According to DFT-r2SCAN, BeZnGe2As4 [I-4] has an E_above_hull of 9 meV per atom, an energy of cohesion of 3.29 eV/atom and a ρ of 5.10 g/cc.
At the r²SCAN with HSE06 band edges level, an O vacancy defect (Vac_O) in yttrium oxytungstate (Y2WO6) [P212121] (Wyckoff site 4a, x = 0.08, y = 0.84, z = 0.03) (remark: further charges may be stable) shows a (+/2+) thermodynamic transition level above the valence band edge of 3.96 eV, a (+/2+) thermodynamic transition level below the conduction band edge of 1.02 eV, a (0/+) thermodynamic transition level above the valence band edge of 3.97 eV and a (0/+) thermodynamic transition level below the conduction band edge of 1.02 eV.
At the DFT-HSE06 level, a Mg dopant on an In site neighboring a Mg dopant on an In site (Mg_In–Mg_In) in bixbyite indium sesquioxide [Ia-3] shows a metastable (-/0) thermodynamic transition level above the valence band edge of 1.94 eV, a metastable (-/0) thermodynamic transition level below the conduction band edge of 0.66 eV, a metastable (2-/-) thermodynamic transition level above the valence band edge of 1.39 eV and a metastable (2-/-) thermodynamic transition level below the conduction band edge of 1.22 eV.
According to r²SCAN with HSE06 band edges, a vanadium dopant on a Cu site in CuAu-type copper indium disulfide (under the most favorable growth conditions for the defect) (remark: further charges may be stable) has a formation energy in the +2 charge state with the Fermi level at the valence band maximum of -0.04 eV and a formation energy in the +1 charge state with the Fermi level at the valence band maximum of 0.56 eV.
According to DFT-HSE06, a (1 0 0) slab of Ag2GeTe2Se [Cmc21] (Te-terminated, with Ag beneath, from the bulk band edges) has an electron affinity χ of 4.67 eV.
According to DFT-r2SCAN, a (1 0 0) slab of GdAl [Pbcm] (Al-terminated, with Gd beneath) has an outward relaxation of surface Al atoms relative to the slab center of -0.31 angstrom.
According to DFT-r2SCAN, a (1 1 1) slab of LaAuOSe [Cmme] (terminated by a half-occupied layer of Au, with La beneath) has a direction-averaged surface stress (tensile positive) of -0.3 N/m.
According to r²SCAN with HSE06 band edges, a Mn dopant on a Sc site (Mn_Sc) in BaAgScS3 [Pnma] has a no. of unpaired electrons for defect charge 0 of 4 and a no. of unpaired electrons for defect charge -1 of 5.